Simulation summary

1. HfN$_{4}$W$_{2}$Zr (No. 119): DFT-PBE near-Fermi-level density of states (DOS, window half-width ≈ 0.2 eV) 0.512 states/eV per atom